Task: estimate the GGA-PBEsol result for InAlO$_3$ [No. 221].
Answer: N(E) within ~0.2 eV of E$_F$ 0.277 states/eV per atom

Task: estimate the GGA-PBE result for a sheet of PtTe2 (+2% biaxial strain in its plane).
Answer: calculated VBM–CBM gap 0.83 eV

Q: What does rev-vdW-DF2 give for Cd$_2$ZnTe$_3$ [No. 119]?
A: The V/N is 34.0 Å³ per atom.

Q: What does PBE+D3(BJ) give for MgCdZnSe$_3$ [No. 156]?
A: The calculated E$_g$^dir is 1.044 eV.